| formula | space group | system | functional | remark | result |
|---|---|---|---|---|---|
| hydroxylated m-HfO2 (001) surface, bridging OH density 7.6 nm⁻², following replacement of 0.9 OH nm⁻² by F | - | 1.05 nm² cell | r2SCAN+rVV10 | from a provisional projection | ⟨ICOHP⟩ of F–Hf bonds, added F bound to 2 Hf -3.85 eV; ICOBI bond index of the F–Hf bonds, averaged over added F with Hf coordination number 2 0.39 |
| Ni1 Si1 | Pnma, #62 | H_i diffusion | RPBE on rescaled r2SCAN geometries | not checked against measurements | Em along [010] (no ZPE) 0.29 eV; diffusion barrier along [010] with r2SCAN zero-point correction 0.30 eV |
| a regular Al-O bond near the interface of amorphous Al2O3 on amorphous InGa3Zn2O8 | - | 1.9 Å into the amorphous Al2O3 from interface 1, total charge 0, reaction: Al-O + H2 → Al-H + H-O | r²SCAN | one path at one site in one model; the bonds that change differ from those named; not checked against measurements | relative energy of the initial state (zero: separated neutral site and H2 gas molecule) 1.65 eV; transition-state energy relative to the isolated neutral site and gas-phase H2 2.52 eV |
| gaseous Hf(NHMe)(OMe)3 | - | name: trimethoxo(methylamido)hafnium | PBE0-D3(BJ)//ωB97X-D3(BJ) | not checked against measurements; the ion is at best metastable | adiabatic EA -0.51 eV; anion VDE 0.48 eV |
| AlHMe2 adsorbed on amorphous SiO2 with 4.1 OH per nm² | - | coverage 0.69 per nm², reacted: split into AlC2H6 (on O) and H (on Si), 1 Al-H bond opened | ωB97M-V//r2SCAN+rVV10 | the same calculation in r2SCAN+rVV10 missed its lab check; one small patch, and a learned potential made the glass; counts from the monomer, though the vapour can be largely dimers; the surface is metastable, as it has a lower form; other products may be lower | reaction energy for chemisorption from the gas, with reaction at the surface (negative = exothermic) -2.16 eV |
| amorphous In-Zn oxide (In:Zn = 1:3) | - | In atom (bonded to 6 O at 2.14 to 2.62 Å), defect-free, quenched sample 2 | r2SCAN with semicore states | such values missed their lab check, which had only other elements; a learned potential made the glass | C_Q(¹¹⁵In) 241 MHz |
| amorphous In-Ga oxide (In:Ga = 1:5) | - | O atom (bonded to 3 Ga at 1.82 to 2.08 Å), defect-free, quenched sample 2 | r²SCAN | such values missed their lab check; a learned potential made the glass | electric quadrupole coupling constant C_Q of the O-17 nucleus -4.46 MHz; quadrupolar asymmetry parameter ηQ 0.40 |
| the reaction Ir(MeCp)(chd)* → Ir(cyclo[C(CH2)CHCHCHCH])(chd)* + H* on Ir(111) precovered with 1.2 (MeCp) per nm² | - | 1.61 nm² cell, chd: 1,3-cyclohexadiene | rev-vdW-DF2 | this method missed its lab check on clean surfaces' barriers | forward barrier Ea,fwd, referenced to the adsorbed reactant 0.72 eV |
| isolated neutral Mg–Co atom pair | - | lowest electronic state found, relative to the separate atoms | scalar-relativistic MP2 | not checked against measurements | interatomic potential at 1 Å 52.04 eV; interatomic potential at 1.2 Å 19.99 eV; interatomic potential at 1.6 Å 4.439 eV; interatomic potential at 2 Å 0.258 eV; interatomic potential at 2.2 Å -0.392 eV |
| loss of one N atom from adsorbed CCN to the Al/Ni-terminated NiAl(110) surface, leaving C2* and N* | - | - | harmonic transition-state theory on r2SCAN+rVV10//rev-vdW-DF2 | the same calculation in rev-vdW-DF2 missed its lab check on barriers | log₁₀ of the forward rate constant kf (s⁻¹) at 200 °C -6.3; log₁₀ of the forward rate constant kf (s⁻¹) at 300 °C -3.1; log₁₀ of the forward rate constant kf (s⁻¹) at 400 °C -0.9; log10 kb (s⁻¹ per site, unit coverages) at 300 °C -7.1 |
| rupture of the Si–O bond of the HSQ model compound SiH2(OSiH3)–OSiH3 by the F⁻ anion in aqueous media | - | 3 further explicit waters, etchant at 1 mol/L, associative path | DLPNO-CCSD(T)/CBS//B3LYP-D4 plus ωB97M-V/SMD solvation | this method missed its lab check; rough, as its top isn't a saddle | Gibbs free energy barrier at 25 °C (largest rise from the reactants or any preceding minimum) 124.0 kJ/mol; log10 of the per-bond transition state theory rate in s⁻¹ at 25 °C in 1 M etchant -8.9 |
| amorphous In-Ga-Zn-O (In:Ga:Zn = 3:1:1) | - | Ga atom (bonded to 4 O; 2.35 Å from the defect) at an O vacancy holding two H (charge +2; as one H on metal and a hydroxyl; the missing O was bonded to 3 In and 1 Ga; nearest metals Ga at 1.7 Å, In at 2.3 Å, In at 2.6 Å, In at 2.9 Å and In at 3.3 Å) | LAK on r2SCAN geometries | such values missed their lab check; a learned potential made the glass | ⁷¹Ga quadrupolar coupling constant C_Q 19.4 MHz |
| Si-Si bond cleavage in Si(OH)F2-SiH3 (a cluster model of silicon) by HF2⁻ in aqueous solution | - | 3 further explicit waters, etchant at 1 mol/L, associative path | ωB97M-V/SMD//B3LYP-D4 | this method missed its lab check; in ωB97M-V/SMD it lies below a neighboring minimum, so is no barrier from that side | G(TS4) − G(separated reactants) for H transfer at 25 °C 28.0 kJ/mol; free energy at 25 °C of the 5th transition state, with 2 H transfers, taking the separated reactants as zero 24.6 kJ/mol |
| bare Mo(110) surface | - | reaction SiMe2(nOct)(NMe2) → C12H28NSi* + H* (by C-H scission; SiMe2(nOct)(NMe2) = (dimethylamino)dimethyl(octyl)silane), 1.54 nm² cell | rev-vdW-DF2//r2SCAN+rVV10 | r2SCAN+rVV10 missed its lab check on barriers; crowded by its periodic images | Ea from the adsorbed state 0.47 eV; ΔETS (vs. separated reactants) -1.35 eV |
| β-Si3N4 | P63/m | vacancy of N next to interstitial H, charge -1, spin 1/2, on the N site with 3 Si at a mean 1.74 Å, about C1 symmetry, nucleus: Si with 1 H at 1.58 Å and 3 N at 1.74 to 1.77 Å, with the most spin | PBEsol on HSE06 geometries | this charge is never the stable one | N↑ − N↓ in the atom's Voronoi cell 0.272 electrons |
| N-incorporated SiO2 on 4H-SiC(11-20) | - | Si atom (bonded to 1 O at 1.64 Å, 2 N at 1.76 Å and 1 C at 1.87 Å; 0.8 Å into the 4H-SiC from the interface) in a stack | HSE06 | one small model of the interface | Si IAO charge (ground state) 1.47 e |
| am-InGaZnO4 | - | Ga atom (bonded to 4 O; 2.93 Å from the defect) at interstitial H (charge -1; as a hydroxyl; nearest metals Ga at 2.4 Å, Ga at 2.5 Å, Ga at 2.7 Å, In at 2.8 Å and Ga at 2.9 Å) | LAK on r2SCAN geometries | such values missed their lab check; a learned potential made the glass; it may ionize in a larger cell; metals trap two of the electrons, and in HSE06 such forms are almost never as stable as charge +1 | ⁷¹Ga quadrupolar coupling constant C_Q 14.2 MHz |
| a-Al2O3 slab with 7.2 surface OH per nm² | - | reaction MoCl5 → MoCl4* + Cl* at a full inhibitor layer of acetic acid (bound by AcOH + OH* → C2H3O2* + H2O; 5.4 per nm²), less one molecule per cell,, 1.11 nm² cell | rev-vdW-DF2//r2SCAN+rVV10 | not checked against measurements; a structure isn't fully relaxed; from a constrained structure, not a true saddle; one patch of a glass that a learned potential made; the reference layer relaxed to a lower form; the slab has a lower form | ΔETS (vs. separated reactants) 1.56 eV; Ea from the adsorbed state 2.59 eV; change in transition-state energy on inhibition, inhibited minus uninhibited, most favourable site on each surface 2.97 eV |
| gas-phase ion-pair formation e⁻ + Ir(NMe2)2 → Ir(NMe2)⁺ + NMe2⁻ + e⁻ | - | - | ωB97M-V//ωB97X-D3(BJ) | not checked against measurements; a ground state's spin is unsure | 0 K thermochemical limit for the reaction 10.10 eV |
| bare Cu(111) surface | - | inhibitor layer of benzaldehyde (bound by benzaldehyde → C7H5O* + ½ H2), 1.48 nm² cell | RPBE//r2SCAN+rVV10 | r2SCAN+rVV10 missed its lab check on layers' densities and losses; the full layer is unfavourable at 200 °C and 100 Pa; this layer may not form | coverage-dependent reaction energy per added molecule (4 to 4.7 molecules per nm²) 2.67 eV; coverage-dependent reaction energy per added molecule (4.7 to 5.4 molecules per nm²) 5.60 eV |
| In-substituted wurtzite GaN (4.17% cation-site substitution) | - | stress-free, one quasi-random Ga46In2N48 cell, lowest unconstrained path found for polarization reversal in 48 formula units | r2SCAN+rVV10 | not checked against measurements | polarization switching barrier 119.2 meV per formula unit |
| gaseous VMe3 | - | name: trimethylvanadium | CCSD(T)//ωB97X-D3(BJ) | not checked against measurements | adiabatic ionization potential with rearrangement of the cation 6.63 eV; vertical EA 0.85 eV; adiabatic EA 1.12 eV; anion VDE 1.31 eV |
| ZnO | P63mc | slip by 1/3[-12-10] on (10-10), between atomic planes 1.87 Å apart | LDA on r2SCAN geometries | not checked against measurements | unstable SFE with out-of-plane relaxation only 1162 mJ/m² |
| Pt7Cu | Fm-3m | - | LAK | not checked against measurements | AFS (sum of spin-up and spin-down) 59.7 Å⁻²; Fermi velocity averaged over the Fermi surface 5.63 ×10⁵ m/s; g(EF), electronic density of states per atom at the Fermi level 1.23 states/(eV atom) |